{"compound": "Co4ZnGe2", "space_group": "R-3m", "method": "r2SCAN meta-GGA", "electron occupation of the 3d subshell per cobalt atom": 8.0, "occupied Co 3d band centre relative to E_F [eV]": -1.62, "electron occupation of the 3d subshell per zinc atom": 9.9, "occupied Zn 3d band centre relative to E_F [eV]": -7.69, "electron occupation of the 4s subshell per germanium atom": 1.4, "occupied Ge 4s band centre relative to E_F [eV]": -9.72}
{"compound": "Bi6Ca5Sr5", "space_group": "Amm2, #38", "method": "r2SCAN+rVV10", "electron occupation of the 6s subshell per bismuth atom": 1.8, "occupied Bi 6s band centre relative to E_F [eV]": -10.92, "electron occupation of the 6p subshell per bismuth atom": 4.9, "occupied Bi 6p band centre relative to E_F [eV]": -2.39}
{"compound": "TcEu3O6", "space_group": "R-3, #148", "method": "r2SCAN meta-GGA", "electron occupation of the 2p subshell per oxygen atom": 4.8, "occupied O 2p band centre relative to E_F [eV]": -3.98}
{"compound": "Ga2Mg6N", "space_group": "Fm-3m, #225", "method": "r2SCAN meta-GGA", "electron occupation of the 4s subshell per gallium atom": 1.7, "occupied Ga 4s band centre relative to E_F [eV]": -6.22, "electron occupation of the 4p subshell per gallium atom": 3.4, "occupied Ga 4p band centre relative to E_F [eV]": -2.30, "electron occupation of the 2p subshell per nitrogen atom": 5.0, "occupied N 2p band centre relative to E_F [eV]": -4.03}